First-principles data

When a Zn atom (bonded to 4 O; 2.57 Å from the defect) at interstitial H (charge -1; as a hydroxyl; nearest metals Zn at 2.5 Å, Zn at 2.6 Å, In at 2.8 Å, Ga at 3.0 Å and In at 3.2 Å) in a-InGaZnO (In:Ga:Zn = 2:1:3) is calculated with r²SCAN (remark: such values missed their lab check; a learned potential made the glass; it may ionize in a larger cell; metals trap two of the electrons, and in HSE06 such forms are almost never as stable as charge +1; includes a lasting rearrangement of the glass; the sign means little, as η is near 1), the quadrupole coupling C_Q of ⁶⁷Zn is -22.5 MHz and the field-gradient asymmetry η is 0.93. When a Zn atom (bonded to 4 O; 3.14 Å from the defect) at an O vacancy holding one H (charge +1; as H on metal; the missing O was bonded to 4 Zn; nearest metals Zn at 1.8 Å, Zn at 1.9 Å, Zn at 2.6 Å, Zn at 2.7 Å and Zn at 3.1 Å) in gallium zinc oxide (amorphous, 1 Ga per 5 Zn) is calculated with r²SCAN (remark: such values missed their lab check; a learned potential made the glass), the quadrupole coupling C_Q of ⁶⁷Zn is 28.8 MHz and the field-gradient asymmetry η is 0.58. We ran r²SCAN on a Zn atom (bonded to 4 O at 1.91 to 2.03 Å) in amorphous In-Ga-Zn oxide (In:Ga:Zn = 1:1:2) (defect-free, quenched sample 7) (remark: such values missed their lab check; a learned potential made the glass) and found that its quadrupole coupling C_Q of ⁶⁷Zn is 34.9 MHz and its field-gradient asymmetry η is 0.40. We ran r²SCAN on a Zn atom (bonded to 4 O; 3.32 Å from the defect) at an O vacancy with one H 2.7 Å away (charge -1; as H on metal; the missing O was bonded to 1 In and 3 Zn; the metals nearest to the vacant site are Zn at 1.6 Å, Zn at 1.8 Å, In at 2.0 Å, Zn at 2.2 Å and Zn at 3.1 Å) in a-InGaZnO (In:Ga:Zn = 5:1:6) (remark: such values missed their lab check; a learned potential made the glass; it may ionize in a larger cell; metals trap two of the electrons, and in HSE06 such forms are almost never as stable as charge +1) and found that its quadrupole coupling C_Q of ⁶⁷Zn is 25.1 MHz and its field-gradient asymmetry η is 0.51. When a Zn atom (bonded to 5 O; 2.38 Å from the defect) at interstitial H (charge +1; as a hydroxyl; nearest metals Zn at 2.4 Å, Ga at 2.4 Å, In at 2.4 Å, In at 2.5 Å and Zn at 2.6 Å) in amorphous In-Ga-Zn oxide (In:Ga:Zn = 5:1:3) is calculated with HSE06 on r2SCAN geometries (remark: such values missed their lab check; a learned potential made the glass; the sign means little, as η is near 1), the quadrupole coupling C_Q of ⁶⁷Zn is -21.8 MHz. When a Zn atom (bonded to 4 O at 1.91 to 2.12 Å) (the higher in coupling of 2 such) in gallium zinc oxide (amorphous, 1 Ga per 2 Zn) (quenched, defect-free, sample ID 7) is calculated with r²SCAN (remark: such values missed their lab check; a learned potential made the glass), the quadrupole coupling C_Q of ⁶⁷Zn is 25.5 MHz and the field-gradient asymmetry η is 0.81. When a Zn atom (bonded to 4 O; 3.01 Å from the defect) at interstitial H (charge +1; as a hydroxyl; nearest metals Ga at 2.4 Å, Zn at 2.6 Å, Ga at 2.7 Å, Ga at 2.9 Å and Zn at 3.0 Å) in a-InGaZnO (In:Ga:Zn = 1:3:2) is calculated with LAK on r2SCAN geometries (remark: such values missed their lab check; a learned potential made the glass), the quadrupole coupling C_Q of ⁶⁷Zn is 17.0 MHz. When a Zn atom (neighbours O at 1.90, 1.91 and 2.00 Å; nearest metal Zn at 3.03 Å; 2.76 Å from the defect) at an O vacancy (charge +2; the missing O was bonded to 3 In and 1 Zn; nearest metals In at 2.3 Å, In at 2.4 Å, In at 2.7 Å, Zn at 2.8 Å and Zn at 3.2 Å) in indium zinc oxide (amorphous, 1 In per 5 Zn) is calculated with HSE06 on r2SCAN geometries (remark: such values missed their lab check; a learned potential made the glass), the quadrupole coupling C_Q of ⁶⁷Zn is 48.5 MHz and the field-gradient asymmetry η is 0.52. We ran r²SCAN on a Zn atom (bonded to 4 O; 3.87 Å from the defect) at interstitial H (charge -1; as a hydroxyl; nearest metals Zn at 2.6 Å, Zn at 2.7 Å, In at 2.7 Å, Ga at 3.0 Å and Zn at 3.2 Å) in a-InGaZnO (In:Ga:Zn = 2:1:2) (remark: such values missed their lab check; a learned potential made the glass; it may ionize in a larger cell; metals trap two of the electrons, and in HSE06 such forms are almost never as stable as charge +1; includes a lasting rearrangement of the glass) and found that its quadrupole coupling C_Q of ⁶⁷Zn is -20.9 MHz and its field-gradient asymmetry η is 0.58. We ran r²SCAN on a Zn atom (bonded to 3 O at 1.84 to 1.90 Å) in a-InGaZnO (In:Ga:Zn = 1:3:6) (quenched, defect-free, sample ID 7) (remark: such values missed their lab check; a learned potential made the glass) and found that its quadrupole coupling C_Q of ⁶⁷Zn is 60.0 MHz and its field-gradient asymmetry η is 0.19. We ran HSE06 on r2SCAN geometries on a Zn atom (bonded to 5 O at 1.95 to 2.46 Å) in indium zinc oxide (amorphous, 1 In per 2 Zn) (quenched, defect-free, sample ID 4) (remark: such values missed their lab check; a learned potential made the glass) and found that its quadrupole coupling C_Q of ⁶⁷Zn is -17.6 MHz. When a Zn atom (bonded to 4 O; 3.90 Å from the defect) at an O vacancy holding one H (charge -1; as H on metal; the missing O was bonded to 1 In, 1 Ga and 1 Zn; nearest metals In at 1.8 Å, Zn at 2.1 Å, Ga at 2.3 Å, In at 3.2 Å and In at 3.3 Å) in amorphous In-Ga-Zn oxide (In:Ga:Zn = 2:3:1) is calculated with HSE06 on r2SCAN geometries (remark: such values missed their lab check; a learned potential made the glass; it may ionize in a larger cell; metals trap two of the electrons, and in HSE06 such forms are almost never as stable as charge +1; includes a lasting rearrangement of the glass; the sign means little, as η is near 1), the quadrupole coupling C_Q of ⁶⁷Zn is -20.1 MHz.